First-principles data

r2SCAN gives In8Mg2Zn (P4/mmm) an average QTAIM atomic volume of Mg of 8.5 Å^3, an average QTAIM atomic volume of Zn of 18.6 Å^3 and an average QTAIM atomic volume of In of 28.8 Å^3.
r2SCAN+U gives Ba3Fe2AlO9 (P-3m1) an average QTAIM atomic volume of Ba of 19.7 Å^3, an average QTAIM atomic volume of Fe of 7.1 Å^3, an average QTAIM atomic volume of Al of 3.4 Å^3 and an average QTAIM atomic volume of O of 12.0 Å^3.
r2SCAN gives O6PdSrW (P312) an average QTAIM atomic volume of Sr of 17.7 Å^3, an average QTAIM atomic volume of Pd of 11.1 Å^3, an average QTAIM atomic volume of W of 8.7 Å^3 and an average QTAIM atomic volume of O of 14.7 Å^3.
r2SCAN gives CoGa3Si2Y3 (P-62m) an average QTAIM atomic volume of Y of 15.3 Å^3, an average QTAIM atomic volume of Co of 16.6 Å^3, an average QTAIM atomic volume of Ga of 18.3 Å^3 and an average QTAIM atomic volume of Si of 24.9 Å^3.
r2SCAN gives Cu3ScZn9 (C2/m) an average QTAIM atomic volume of Sc of 12.1 Å^3, an average QTAIM atomic volume of Cu of 13.3 Å^3 and an average QTAIM atomic volume of Zn of 14.4 Å^3.
r2SCAN+rVV10 predicts that K2MgU2Te6 (C2/m) has an average QTAIM atomic volume of K of 23.0 Å^3, an average QTAIM atomic volume of Mg of 7.2 Å^3, an average QTAIM atomic volume of U of 22.7 Å^3 and an average QTAIM atomic volume of Te of 50.4 Å^3.
r2SCAN gives AuNiSr4 (C2/c) an average QTAIM atomic volume of Sr of 28.5 Å^3, an average QTAIM atomic volume of Ni of 52.5 Å^3 and an average QTAIM atomic volume of Au of 44.9 Å^3.
r2SCAN predicts that LaRh (Cmcm) has an average QTAIM atomic volume of La of 22.2 Å^3 and an average QTAIM atomic volume of Rh of 25.0 Å^3.
r2SCAN predicts that SrAuZn2Sn (I4mm) has an average QTAIM atomic volume of Sr of 19.8 Å^3, an average QTAIM atomic volume of Au of 28.8 Å^3, an average QTAIM atomic volume of Zn of 17.5 Å^3 and an average QTAIM atomic volume of Sn of 29.8 Å^3.
r2SCAN predicts that BCo4U (P6/mmm) has an average QTAIM atomic volume of U of 18.5 Å^3, an average QTAIM atomic volume of Co of 11.5 Å^3 and an average QTAIM atomic volume of B of 7.4 Å^3.
r2SCAN predicts that Pd3Sc4Zn2 (C2/m) has an average QTAIM atomic volume of Sc of 11.6 Å^3, an average QTAIM atomic volume of Pd of 25.1 Å^3 and an average QTAIM atomic volume of Zn of 19.5 Å^3.
r2SCAN gives GaPd2Te (P21/c) an average QTAIM atomic volume of Pd of 18.3 Å^3, an average QTAIM atomic volume of Ga of 13.6 Å^3 and an average QTAIM atomic volume of Te of 25.9 Å^3.